1. ScZnIn2 (space group Cmcm, No. 63): DFT (r2SCAN) colour CIELAB (L*) 84, colour CIELAB (a*) -2, colour CIELAB (b*) 8, colour CIELAB (C*) 8